First-principles data

Formula & Symmetry & Case & Functional & Remark & Substitution energy [eV] \\
\hline
B-Nb2O5 & C2/c & Zr substituting for Nb, 1 in 8 & optB86b-vdW & doubtful: it includes the strain energy of another functional's geometry & 0.7 \\
La2 Mg1 N2 & I4/mmm, tetragonal & Cd$_\text{Mg}$ center, on 1 of 5 sublattice sites & HSE & - & 0.3 \\
B1 S4 Sr1 Y1 & P2$_{1}$/m, monoclinic & Be$_\text{B}$ center, on 1 of 4 sublattice sites & HSE & - & 0.1 \\
K1 Rh1 Te2 & R$\bar{3}$m, rhombohedral & Pt$_\text{Rh}$ center, on 1 of 7 sublattice sites & HSE & doubtful: it includes the strain energy of another functional's geometry & 1.1 \\
Te1 V2 & P4/nmm, tetragonal & N$_\text{Te}$ center, on 1 of 8 sublattice sites & rVV10 & - & -1.4 \\
CsNbCl6 & R-3m & Ti substituting for Nb, 1 in 4 & r²SCAN+rVV10 & - & 0.8 \\
Bi3Te2S & P-3m1 & Br substituting for S, 1 in 6 & mBEEF & doubtful: it includes the strain energy of another functional's geometry & -0.4 \\
Sr2OsO6 & P-3 & Sc substituting for Sr, 1 in 6 & HSE & doubtful: it includes the strain energy of another functional's geometry & -1.5 \\
chalcopyrite AgGaSe$_{2}$ & I$\bar{4}$2d, tetragonal & Mo$_\text{Ga}$ center, on 1 of 10 sublattice sites & vdW-DF2 & doubtful: it includes the strain energy of another functional's geometry & 1.7 \\
LaAgMo2O8 & I-4 & Cu substituting for Ag, 1 in 4 & r²SCAN & - & 0.6 \\
ordered Cd$_{0.6}$Hg$_{0.4}$Se$_{0.8}$Te$_{0.2}$ & P1, triclinic & Zn$_\text{Hg}$ center (next to 2 Se and 2 Te), on 1 of 6 sublattice sites & r²SCAN+D3(BJ) & - & -1.0 \\
ordered In$_{0.8}$Al$_{0.2}$As$_{0.6}$Sb$_{0.4}$ & P1, triclinic & Pb$_\text{In}$ center (site 2 of 4), on 1 of 12 sublattice sites & r²SCAN & doubtful & 1.1 \\
ordered In$_{0.5}$Ga$_{0.5}$P$_{0.75}$As$_{0.25}$ & Cm, monoclinic & Pb$_\text{In}$ center (next to 4 P), on 1 of 8 sublattice sites & vdW-DF & doubtful: it includes the strain energy of another functional's geometry & 1.4 \\
Cd4 Hg2 Se5 Te1 & P3m1, trigonal & Al$_\text{Hg}$ center (site 2 of 2), on 1 of 6 sublattice sites & PET-OMat-S (machine-learned potential) & - & -1.2 \\
Na$_{2}$MgAlF$_{7}$ weberite & - & O$_\text{F}$ center (next to 1 Al), on 1 of 28 sublattice sites & HSE & - & 4.0 \\
MgHgS2 & Cm & Au substituting for Mg (site 2 of 2), 1 in 8 & r²SCAN+D3(BJ)-ATM & doubtful: it includes the strain energy of another functional's geometry & 4.3 \\
BaTi2Nb2O6 & Cmmm & N substituting for O (6-fold site), 1 in 18 & SevenNet-l3i5+D3(BJ) (machine-learned potential) & - & 3.5 \\
Br2 Ta1 Te2 & C2/m, monoclinic & As$_\text{Te}$ center (4-fold site), on 1 of 16 sublattice sites & r²SCAN+rVV10 & - & 0.0 \\
Ni1 O4 Se1 & Cmcm, orthorhombic & Nb$_\text{Se}$ center, on 1 of 6 sublattice sites & r²SCAN & - & -6.0 \\
F6 Ga1 Nb1 & P312, trigonal & W$_\text{Nb}$ center, on 1 of 6 sublattice sites & optB88-vdW & doubtful: it includes the strain energy of another functional's geometry & 3.6 \\
P2 Rb2 Se6 Zn1 & P$\bar{1}$, triclinic & Sb$_\text{Se}$ center (site 5 of 6), on 1 of 24 sublattice sites & PET-OMat-S (machine-learned potential) & - & 1.5 \\
Ti2Mo5 & R-3m & V substituting for Mo (site 2 of 3), 1 in 20 & GGA-PBEsol & - & 0.2 \\
pyrite-type SiN$_{2}$ & - & Sn$_\text{Si}$ center, on 1 of 16 sublattice sites & HSE & - & 5.1 \\
Ba1 Cu1 & R$\bar{3}$m, rhombohedral & Sr$_\text{Ba}$ center, on 1 of 14 sublattice sites & GGA-PBEsol & - & 0.0 \\
As1 Pd1 S1 & P2$_{1}$3, cubic & Te$_\text{S}$ center, on 1 of 8 sublattice sites & r²SCAN+SOC & doubtful: it includes the strain energy of another functional's geometry & 0.8 \\
Be1 S2 Zn1 & P$\bar{4}$m2, tetragonal & Cl$_\text{S}$ center, on 1 of 16 sublattice sites & r²SCAN & - & 2.4 \\
Ni3 Zn4 & P6$_{3}$/m, hexagonal & Al$_\text{Zn}$ center (next to 9 Ni and 3 Zn), on 1 of 16 sublattice sites & r²SCAN & - & -0.9 \\
Al2 Ga3 N4 P1 & Cm, monoclinic & Ge$_\text{Ga}$ center (next to 4 N), on 1 of 9 sublattice sites & SOGGA & - & 1.9 \\
famatinite Cu$_{3}$SbS$_{4}$ & - & In$_\text{Sb}$ center, on 1 of 4 sublattice sites & r²SCAN & - & -1.4 \\
Fe11 Si5 & Pm$\bar{3}$m, cubic & Ag$_\text{Si}$ center (site 1 of 3), on 1 of 10 sublattice sites & PET-OMat-S (machine-learned potential) & - & 3.4 \\
ScHfPd4Si2 & Amm2 & In substituting for Si (next to 6 Pd and 3 Sc), 1 in 8 & SOGGA & - & 1.5 \\
Si2 Y3 & P4/mbm, tetragonal & La$_\text{Y}$ center (4-fold site), on 1 of 18 sublattice sites & GGA-PBEsol & - & 0.7 \\